Computed values

DFT-LDA run on Ca2BiTaO6 (space group I4/m), at a pressure of 2 GPa finished: volume = 13.4 Å³ per atom
PBE+D3(BJ) run on NbPtS2Se2 (space group P2/m) finished: volume = 20.4 Å³ per atom